compound, case, functional, remark, result
polar o-phase (Pca21) Hf0.5Zr0.5O2 (100) film with 6 layers of metal ions and vacuum on both sides, "polar axis [001], Hf planes alternating with Zr planes, NH-for-O substitution at a coverage of 2 per 26 Å² on each surface", r²SCAN+rVV10, not checked against measurements, average bond length of 3-fold coordinated O at the positive polar surface 2.08 Å; ⟨q_Bader⟩ of O_3c at the positive polar surface -1.32 e
free-standing (110) slab of cubic (Fm-3m) HfO2 with 12 cation layers, "bare slab, symmetry preserved", r²SCAN+rVV10, not checked against measurements; keeps its phase only while its symmetry is held, ⟨M–O⟩ bond length of 3-coordinated surface O atoms 2.14 Å; average Bader charge on surface O atoms bonded to 3 cations -1.32 e
vacuum-separated ZrO2 (-101) slab containing 8 cation layers and constructed from the monoclinic structure (space group P21/c), H2O uptake: 3 per 35 Å² per face, r²SCAN+rVV10, not checked against measurements, ⟨M–O⟩ bond length of 3-coordinated surface O atoms 2.10 Å; average Bader charge on surface O atoms bonded to 3 cations -1.30 e; average metal–OH bond length of surface μ_1-OH 2.11 Å; mean net Bader charge of OH attached to 1 cation at the surface -0.69 e; average bond length of surface OH bridging 2 metal atoms 2.15 Å; average Bader charge per surface OH group with 2 cation neighbors -0.68 e